Simulation summary

* substrate-free HfO$_{2}$ film 16 cation layers thick, cut parallel to the (011) plane of the monoclinic P21/c crystal, nothing adsorbed on either face: r²SCAN+rVV10 (remark: not checked against measurements) mean bond length in cation layer 7 (counted from the surface, mean of both faces) 2.125 Å, mean bond length in cation layer 8 (counted from the surface, mean of both faces) 2.125 Å
* free-standing (011) slab of polar orthorhombic (Pca21) ZrO$_{2}$ with 8 cation layers, c is the polar axis, 3 O exchanged for 2 N, 1× per 38 Å² on each surface: r²SCAN+rVV10 (remark: not checked against measurements; it may have no barrier to the lower form; only metastable) mean bond length in cation layer 7 (counted from the polarization's positive face) 2.159 Å, mean bond length in cation layer 8 (counted from the polarization's positive face) 2.069 Å
* slab model of the tetragonal Hf$_{0.5}$Zr$_{0.5}$O$_{2}$ (100) surface (P42/nmc, free-standing, 8 cation layers), Miller indices referred to a 3.6 × 3.6 × 5.2 Å cell, alternating Hf and Zr planes, 2×1 supercell, clean surfaces: r²SCAN+rVV10 (remark: not checked against measurements; it may have no barrier to the lower form; only metastable) mean bond length in cation layer 7 (counted from the face with the higher vacuum level) 2.132 Å, mean bond length in cation layer 8 (counted from the face with the higher vacuum level) 2.117 Å